Calculated properties

1. (101)-oriented α-cristobalite SiO2 with a single-silanol surface concentration of 4.9 × 10¹⁴ cm⁻², C atom (in C6H17N3Zr; bonded to 2 H, N and Zr) of the adsorbed product of the step O-Zr(NMe2)3* + O → O-Zr(NMe2)2(NMeCH2)* + OH (earlier: Zr(NMe2)4 binds at O-H and loses NMe2 as HNMe2), 0.61 nm⁻² coverage: PBEsol ΔSCF on r2SCAN+rVV10 geometries (remark: its lab check passed, but had no case like this; the product may have lower forms; less sure, as electrons probably drifted into a level that the hole pulls down) core-level C 1s binding energy (from the vacuum level of the adsorbate-free surface, calibrated to one measured line) 289.70 eV
2. hydroxylated monoclinic HfO2(-111), with 2.3 terminal OH and 2.3 bridging OH per nm², C atom (bonded to 3 H and Zn) of intact adsorbed ZnMe2, coverage 0.76 per nm²: PBEsol ΔSCF on r2SCAN+rVV10 geometries (remark: its lab check passed, but had no case like this) core-level C 1s binding energy (from the vacuum level of the adsorbate-free surface, calibrated to one measured line) 288.52 eV